With WC, we obtain for ScInAlN3 (Cm) a calculated band gap of 1.67 eV.
Calculations on Al<sub>2</sub>Ga<sub>2</sub>PAs<sub>2</sub>Sb (Amm2) ((1,1) superlattice) with HSE06 yield a calculated band gap of 0.89 eV.
With PET-OMAD-S+D3(BJ) (machine-learned potential), we obtain for trigonal InGaAl2N4 (P3m1, No. 156) (1/1 SL) a volume of 11.7 Å³/atom.
With PBE, we obtain for Ga3AlP2SbAs (Pm) (2 + 2 superlattice) a volume of 23.6 Å³/atom.
With r2SCAN, we obtain for ThPSe (P4/nmm) a calculated band gap of 0.00 eV.
With TPSS, we obtain for scandium aluminum indium nitride (Sc<sub>4</sub>AlInN<sub>6</sub>) (Pmmm) ((1,1) superlattice) (remark: doubtful: it includes the strain energy of another functional's geometry) a formation energy of -1.44 eV/atom.
With HSE06@PBE, we obtain for an atomically thin sheet of indium(II) telluride (bilayer, 180° twist, Te on top of In) a calculated band gap of 1.47 eV.
With PBEsol, we obtain for aluminum gallium arsenide (AlGaAs<sub>2</sub>) (P3m1) ((2,2) superlattice) a density of 4.452 g/cm³, a mean distance to the nearest neighbour of 2.460 Å, a lattice constant a of 4.012 Å, a lattice constant c of 13.20 Å, a mean distance from Ga to its 4 nearest neighbours of 2.465 Å and a mean distance from Al to its 4 nearest neighbours of 2.461 Å.